First-principles data

Crystal & Space group & System & measured & Theory & Remark & Theoretical bandgap energy [eV] \\
\hline
NaHg$_2$GaS$_4$ (sodium mercury gallium sulfide) & Fmm2 & - & - & HSE12s & - & 1.87 \\
α-arsenic tritelluride & - & - & band gap 1.0 eV (monoclinic, 0 K) & GLLB-SC & - & 0.74 \\
rutile hafnia & P4$_2$/mnm & - & HfO2 (monoclinic, P21/c): band gap 5.7 eV & GW (G0W0 from PBEsol) & - & 5.65 \\
intermetallic MgPd$_3$ & Pmmn & - & - & DFT (PBEsol) & - & 0.00 \\
InGa$_5$Te$_3$Se$_3$ & Cm & +1% isotropic strain within the (001) plane & - & DFT-LDA & - & 0.86 \\
VReSe$_3$Te & Pm & -1% isotropic strain within the (001) plane & - & vdW-DF & - & 0.00 \\
carbon diselenide & P4$_2$/mnm & at 2 GPa & - & DD-r²SCANH & - & 2.70 \\
InSbS$_2$ & R3m & - & - & r²SCAN+rVV10 & - & 0.57 \\
α-sodium carbonate & - & -1.5% biaxial strain parallel to (0001), zero out-of-plane strain & - & GW (G0W0 from PBE) & - & 6.01 \\
Ge$_3$Sn$_4$ & R3c & - & - & AM05 & - & 0.00 \\
FrAgCu$_2$S$_2$ (francium silver copper sulfide) & C2/c & ordered P$\bar{1}$ structure & - & LC-ωPBE & - & 7.27 \\
HgZn$_4$S$_3$Se$_2$ & Imm2 & +2.4% isotropic strain within the (100) plane & - & vdW-DF-cx & - & 0.82 \\
GaBN$_2$ & P3m1 & -2% isotropic strain within the (0001) plane & - & DSH & - & 5.05 \\
intermetallic Sc$_2$ZrPd & P4/mmm & +1% isotropic strain within the (001) plane & - & TASK & - & 0.00 \\
V5W2Cr & I4/mmm & - & - & r2SCAN meta-GGA & - & 0.00 \\
In$_3$GaAl$_4$SbAs$_7$ & Pm & +3.6% isotropic strain within the (100) plane & - & DFT-LDA & doubtful: the gap is so narrow that the bands may be crossed or inverted & 0.09 \\
Ba2PdHg3Ga4 & P-4m2 & - & - & HSE06 hybrid DFT & - & 0.00 \\
YAlGeO$_5$ & Pbam & under +3.38% shear between [100] and [001] & - & HSE06 hybrid DFT & - & 5.90 \\
W$_2$MoS$_6$ (tungsten molybdenum sulfide) & P$\bar{6}$m2 & - & - & HSE03 & - & 1.28 \\
Ga5AlB2N8 & P3m1 & - & - & CAM-B3LYP & - & 7.19 \\
intermetallic Ti$_6$RuRh & I4/mmm & in the Zr$_6$RuRh lattice & - & HSE06 hybrid DFT & - & 0.00 \\
BaBiSe$_2$F & P4/nmm & uniaxially strained by +0.5% along [110] & - & evGW0@r²SCAN & - & 0.76 \\
CdSnSTe & P2/m & - & - & HSE06 hybrid DFT & - & 0.00 \\
SrZnBiSb (strontium zinc bismuth antimonide) & I4/mmm & - & - & HSE06 hybrid DFT & - & 0.00 \\
NaClF & I4/mmm & +1.6% biaxial strain in the (110) plane, other dimensions held & - & SCAN & - & 2.42 \\
Ru5Pt2Si2Ge2 & P3m1 & - & - & DFT-LDA & - & 0.00 \\
In$_2$GaAlN$_4$ (indium gallium aluminum nitride) & Amm2 & uniaxially strained by +1% along [100] & - & HSE06 hybrid DFT & - & 1.87 \\
In$_8$As$_7$Sb & P$\bar{4}$m2 & - & - & HSE06 hybrid DFT & - & 0.31 \\
C$_{18}$H$_4$Cl$_4$N$_4$S$_4$ & P$\bar{1}$ & at 2 GPa & - & HSEsol & - & 1.77 \\
sodium hexafluorotantalate & P4$_2$/mcm & under +4.5% shear between [001] and [110] & - & HSE06 hybrid DFT & - & 8.48 \\
intermetallic TiNbZn$_4$ & F$\bar{4}$3m & - & - & HSE06 hybrid DFT & - & 0.00 \\
RuSe$_4$ (ruthenium selenide) & C2/m & - & - & vdW-DF2 & - & 0.00 \\